DFT results

Formula; Space group; Case; Method; Remark; Result
gas-phase oxidative addition Ru(C2H5)Cp(CO) + HF → RuH(C2H5)CpF(CO); -; -; transition-state theory with Eckart tunneling on ωB97M-V//ωB97X-D3(BJ); "this method missed its lab check on rates; part of the path wasn't followed, so the barrier may be higher; may be far slower at low pressure"; "log10 of the high-pressure-limit rate constant (cm³ molecule⁻¹ s⁻¹) at 100 °C -25.3; log10 of the high-pressure-limit rate constant (cm³ molecule⁻¹ s⁻¹) at 200 °C -22.7; log10 of the high-pressure-limit rate constant (cm³ molecule⁻¹ s⁻¹) at 300 °C -21.0; log10 of the high-pressure-limit rate constant (cm³ molecule⁻¹ s⁻¹) at 400 °C -19.7"
hydroxylated monoclinic ZrO2(001), with 7.5 bridging OH per nm²; -; "N atom (in C12H29N3Ta; bonded to C and Ta) of the adsorbed product of the step O-H* + Ta(NtBu)(NEt2)3 → O-Ta(NtBu)(NEt2)2* + HNEt2, coverage 0.93 per nm²"; r²SCAN ΔSCF on r²SCAN+rVV10 geometries; "its lab check passed, but had no case like this; the product may have lower forms"; binding energy E_b of the nitrogen 1s level with respect to the vacuum level of the surface without adsorbates (calibrated to one measured line) 401.27 eV
bilayer of a-Al2O3 on top of a-InGaZn4O7; -; "O atom (bonded to 3 Al at 1.81 to 1.87 Å; 2.6 Å from the defect's centre; 1.5 Å into the amorphous Al2O3 from the interface) at an O vacancy with added F (charge +1; 1.0 Å into the amorphous InGaZn4O7 from the interface) in a stack"; PBEsol ΔSCF on HSE06 geometries; "atoms' shifts narrowly missed their lab check; one small model of the interface; includes a wider rearrangement of the stack"; "O 1s binding energy shift with respect to the same atom without the defect 1.12 eV; initial-state part of the defect-induced O 1s BE shift (same atom, with vs. without the defect) 0.77 eV; core-hole screening contribution to the O 1s shift with respect to the same atom in the absence of the defect 0.35 eV"
cubic zinc telluride (ZnTe); F-43m; substitutional Cl on the Te site next to an interstitial H atom (Cl_Te–H_i), charge 0, C2v symmetry, local vibrational mode: the highest of 4, an asymmetric Zn-H-Zn stretch; DFT-r2SCAN; rough, as the stretch pulls hard on its neighbours; "H→D isotope shift of the defect's harmonic vibrational frequency -430.5 cm^-1; harmonic frequency ratio r = ω(H)/ω(D) for deuterium substitution of the defect's hydrogen 1.410"
Co(iPr-dad)2 adsorbed on Co/Si-terminated CoSi(100) precovered with 1.9 N(CH3)2 per nm²; -; 1.56 nm² cell, iPr-dad: 1,4-diisopropyl-1,4-diazabutadiene; r²SCAN+rVV10//rev-vdW-DF2; "the same calculation in rev-vdW-DF2 missed its lab check on clean surfaces; the energy of spin polarization is rev-vdW-DF2's; the slab's lower magnetic state isn't used"; "ΔE_ads (negative for stable adsorption) -1.40 eV; change in adsorption energy relative to the clean surface (positive = weaker binding) 0.72 eV"
amorphous In-Ga-Zn oxide (In:Ga:Zn = 2:3:1); -; "O atom (bonded to 3 Ga; 2.45 Å from the defect) at an O vacancy (charge 0; the missing O was bonded to 2 Ga and 1 Zn; nearest metals Ga at 0.9 Å, Ga at 2.0 Å, Zn at 2.2 Å, Zn at 2.9 Å and Ga at 3.2 Å)"; DFT-r2SCAN; "not checked against measurements; a learned potential made the glass; includes a lasting rearrangement of the glass; with the core hole its sign may differ"; "initial-state O 1s core-level binding energy shift relative to the O average in the defect-free film 0.67 eV; O 1s binding energy shift without final-state effects, relative to the same atom in the absence of the defect -0.07 eV"
amorphous Ga-Zn oxide (Ga:Zn = 1:1); -; "O atom (bonded to 2 Ga and 2 Zn; 3.56 Å from the defect) at an O vacancy holding two H (charge +2; as one H on metal and a hydroxyl; the missing O was bonded to 2 Ga and 1 Zn; nearest metals Ga at 1.7 Å, Ga at 1.9 Å, Zn at 2.3 Å, Zn at 2.7 Å and Ga at 3.4 Å)"; LAK on r²SCAN geometries; "such values missed their lab check; a learned potential made the glass"; oxygen-17 quadrupolar coupling C_Q 1.92 MHz
hexagonal tungsten carbide (WC); P-6m2; free-standing [10-10] NW (diameter 1.49 nm), 84-atom W42C42 repeat unit, axial transport at 300 K; PBEsol on rescaled r²SCAN geometries; "not checked against measurements; functionals differ widely on its moments; the k-mesh may miscount a channel"; "G_ball (ΔE_F = -0.2 eV) 3.01 G₀; G_ball (ΔE_F = -0.1 eV) 3.72 G₀; G_ball (ΔE_F = +0.1 eV) 4.91 G₀; G_ball (ΔE_F = +0.2 eV) 5.08 G₀"
anatase TiO2(001) hydroxylated to 4.7 terminal OH groups/nm²; -; O atom (bonded to H and C, and to Ti of the surface) of intact adsorbed EtOH, surface concentration Γ = 0.78 nm⁻²; r²SCAN on r²SCAN+rVV10 geometries; the real surface's full reconstruction is left out; "ground-state q_Bader(O) -1.25 e; Bader charge on O in the core-hole state, including the charge of the hole -0.79 e; ΔN_Bader of the adsorbate (core-hole state minus ground state, overestimates charge transfer) 0.16"
MoC; P-6m2; Be migration by the vacancy mechanism, on C's site, paired with a vacancy of C; PBEsol on r²SCAN geometries; not checked against measurements; E_b(solute–vacancy), with E_b > 0 for attraction 0.37 eV
amorphous Ga-Zn mixed oxide with a molar Ga-to-Zn ratio of 5:1; -; "Ga atom (bonded to 4 O; to 5 O without the defect; 2.86 Å from the defect) at an O vacancy with one H 3.9 Å away (charge -1; as H on metal; the missing O was bonded to 2 Ga and 2 Zn; the metals nearest to the vacant site are Ga at 1.4 Å, Ga at 1.7 Å, Ga at 2.1 Å, Ga at 3.0 Å and Ga at 3.6 Å)"; DFT-r2SCAN; "not checked against measurements; a learned potential made the glass; metals trap two of the electrons; without the cell's charged background, about 0.2 eV higher per unit of positive charge; with the core hole its sign may differ"; "initial-state Ga 1s core-level binding energy shift relative to the Ga average in the defect-free film -0.43 eV; Ga 1s binding energy shift without final-state effects, relative to the same atom in the absence of the defect -0.04 eV"
Pt substituted at the Ta position in non-crystalline TaC; -; avg. over sites; DFT-r2SCAN; "not checked against measurements; a learned potential made the glass"; substitutional energy with respect to bulk platinum and bulk tantalum 2.07 eV
hexagonal lanthanum(III) oxide; P-3m1; substitutional Hf on the La site next to an O interstitial (Hf_La–O_i), charge +2, spin 1/2, about C1 symmetry, nucleus: Hf with 6 O at 2.05 to 2.27 Å, part of the defect, 3.2 Å from the atom with the most spin; PBEsol on HSE06 geometries; -; spin density integrated over the atom's Voronoi cell -0.008 electrons
the gas-phase dissociation InCl2(iPr-amd) → InCl2 + iPr-amd; -; iPr-amd: N,N'-diisopropylacetamidinato; ωB97M-V//ωB97X-D3(BJ); not checked against measurements; BDE(0 K) 3.69 eV
c-boron nitride; -; substitutional Si on the B site next to a B vacancy (Si_B–V_B), charge +1, spin 3/2, about Cs symmetry, nucleus: B with 4 N at 1.53 to 1.58 Å, 3.09 Å from the atom with the most spin, mean of 2 alike; DD-PBE0 on HSE06 geometries; -; "¹¹B Fermi contact term A_iso -6.48 MHz; b(¹¹B) (A∥ = a + 2b) 1.04 MHz; ¹¹B nuclear quadrupole coupling eQV_zz/h 0.29 MHz; spin density integrated over the atom's Voronoi cell -0.006 electrons"
interstitial P in amorphous Ta36Si14N50; -; geometry-optimized from the largest cavities, site average; DFT-r2SCAN; "not checked against measurements; a learned potential made the glass; the glass settled further at some sites; an estimate, as the glass settled further at some sites"; solution energy with respect to elemental bulk P 0.46 eV
amorphous In-Ga-Zn oxide (In:Ga:Zn = 4:1:1); -; "In atom (bonded to 6 O; 2.68 Å from the defect) (the higher in shift of 2 such) at interstitial H (charge +1; as a hydroxyl; nearest metals In at 2.6 Å, In at 2.7 Å, In at 2.7 Å, In at 3.0 Å and In at 3.1 Å)"; DFT-r2SCAN; "not checked against measurements; a learned potential made the glass; without the cell's charged background, about 0.2 eV higher per unit of positive charge; with the core hole its sign may differ"; "initial-state In 1s core-level binding energy shift relative to the In average in the defect-free film 0.16 eV; In 1s binding energy shift without final-state effects, relative to the same atom in the absence of the defect 0.30 eV"
gas-phase abstraction Ta((CH3)3CN)(N(CH3)2)3 + CH3 → Ta((CH3)3CN)(CH3NCH2)(N(CH3)2)2 + CH4; -; -; ωB97M-V//ωB97X-D3(BJ); this method missed its lab check on transition metals' reaction enthalpies; "enthalpy change from reactants to products at 298 K -65.7 kJ/mol; reaction Gibbs free energy (T = 100 °C, p = 1 bar) -69.8 kJ/mol; reaction Gibbs free energy (T = 200 °C, p = 1 bar) -70.7 kJ/mol; reaction Gibbs free energy (T = 300 °C, p = 1 bar) -71.6 kJ/mol; reaction Gibbs free energy (T = 400 °C, p = 1 bar) -72.4 kJ/mol"
orthorhombic rhodium silicide (RhSi); Pnma; Sc diffusion via vacancies, Rh-substitutional, in a pair with V_Rh, axes chosen so that c > a > b, rich limits at Δμ_i = 0 or zero vacancy formation energy, whichever is reached first, without other compounds; DFT-r2SCAN; "this method missed its lab check; an upper bound; diffusion in real samples may be far faster"; "activation energy of diffusion with equilibrium vacancies, Rh-rich 5.60 eV; activation energy of diffusion with equilibrium vacancies, Si-rich 3.91 eV"
(10-10)-oriented GaN whose outermost Ga atoms each carry one NH2 and whose outermost N atoms each carry one H; -; "Ga atom (in CH5GaN; bonded to N and C, and to 2 N of the surface) of the adsorbed product of the step N-GaMe2* + NH3 → N-GaMe(NH2)* + CH4 (earlier: GaMe3 binds at N-H and loses Me as CH4), surface concentration Γ = 1.01 nm⁻²"; r²SCAN ΔSCF on r²SCAN+rVV10 geometries; "not checked against measurements; the product may have lower forms"; "Ga 2p3/2 core-level shift with respect to Ga bound to 3 C in gaseous Ga(CH3)3 -2.07 eV; initial-state part of the Ga 2p3/2 shift relative to Ga bonded to 3 C in gaseous GaMe3 -0.68 eV; core-hole screening contribution to the Ga 2p3/2 BE shift, referenced to Ga bonded to 3 C in gaseous TMG -1.39 eV"
amorphous HfO2 on monolayer MoS2; -; "O vacancy (charge +2; 3.1 Å into the amorphous HfO2 from the interface; nearest its centre are Hf at 2.1 Å, Hf at 2.2 Å and O at 2.2 Å) in a stack"; PBEsol on HSE06+D3(BJ) geometries; "atoms' shifts narrowly missed their lab check; one small model of the interface"; "change in initial-state Hf 4f binding energy caused by the defect at one atom 2.1 Å from its centre 0.70 eV; change in initial-state Hf 4f binding energy caused by the defect at one atom 2.2 Å from its centre 0.75 eV; change in initial-state O 1s binding energy caused by the defect at one atom 2.2 Å from its centre 0.87 eV; change in initial-state O 1s binding energy caused by the defect at one atom 2.3 Å from its centre 0.81 eV; change in initial-state O 1s binding energy caused by the defect at one atom 2.5 Å from its centre 0.66 eV; change in initial-state Hf 4f binding energy caused by the defect at one atom 2.6 Å from its centre 0.30 eV"
Mo(110) with one threefold-site O atom per two top-layer Mo atoms (2×1 periodicity); -; "surface Mo atom (bonded to 2 O and 10 Mo, and to C of the adsorbate; 1.1 Å below the adsorbate-free surface's top heavy atom) beside the adsorbed product of the step InMe3 → InMe2* + Me*, surface concentration Γ = 0.89 nm⁻²"; r²SCAN+rVV10; the product may have lower forms; "shortest Mo-O bond distance 2.05 Å; longest Mo–O bond length 2.16 Å; minimum Mo–Mo bond length 2.61 Å; upper end of the Mo–Mo bond-length range 3.18 Å; surface–adsorbate Mo–C bond length 2.45 Å"
cyclo[C(CH3)CH2CH2CH2CH2]* + * → cyclo[C(CH3)CH2CH2CH2CH]* + H* on HfN(100) (Hf/N-terminated); -; -; harmonic transition-state theory on optB88-vdW//rev-vdW-DF2; the same calculation in rev-vdW-DF2 missed its lab check on barriers; "log10 of the rate constant of the forward reaction in s⁻¹ at 200 °C 2.3; log10 of the rate constant of the forward reaction in s⁻¹ at 300 °C 4.2; log10 of the rate constant of the forward reaction in s⁻¹ at 400 °C 5.6; log10 of the backward rate constant in site⁻¹ s⁻¹ at 300 °C and unit coverages 3.6"
amorphous oxide with a metal composition of In:Ga:Zn = 1:4:1; -; "Ga atom (bonded to 6 O; 3.65 Å from the defect) at interstitial H (charge +1; as a hydroxyl; nearest metals Ga at 2.5 Å, Ga at 2.5 Å, Ga at 2.8 Å, Ga at 2.8 Å and In at 3.0 Å)"; DFT-r2SCAN; "such values missed their lab check; a learned potential made the glass; the sign means little, as η is near 1"; "NQCC C_Q for Ga-71 -23.2 MHz; electric-field-gradient (EFG) asymmetry η 0.92"